Simulation summary

PET-OMat-S (machine-learned potential) run on hexagonal CuGaN2Ti4 (space group P-6m2, hexagonal), Cu_i^{0}, 32-atom host supercell, chemical potentials taken from the elemental phases finished: defect formation enthalpy ΔHf = -0.27 eV
r²SCAN+SOC run on CdSn3Se4 (space group R-3m), neutral Cu interstitial, 32-atom cell, from the pure elements (remark: doubtful: it includes the strain energy of another functional's geometry) finished: defect formation enthalpy ΔHf = 1.16 eV